Calculated properties

1. heavily tin-doped GaSb (F-43m, 1.1×10²¹ dopant atoms/cm³ on 6.25% of the gallium sites), periodic array of neutral dopants, at the undoped r2SCAN+rVV10 lattice, no spin-orbit coupling: r2SCAN meta-GGA (remark: not checked against measurements) Fermi energy measured from the bottom of the conduction band for rigid filling of the undoped host bands with as many electrons 0.659 eV, D(EF) for rigid bands of the pure host at matched electron density 6.5e+21 per eV per cm³
2. heavily sulfur-doped AlAs (F-43m, 1.4×10²¹ dopant atoms/cm³ on 6.25% of the arsenic sites), periodic array of neutral dopants, at the undoped r2SCAN lattice, no spin-orbit coupling: TASK on r²SCAN geometries (remark: not checked against measurements) Fermi level relative to the conduction band minimum of the undoped host at the same electron concentration with a jellium background 0.542 eV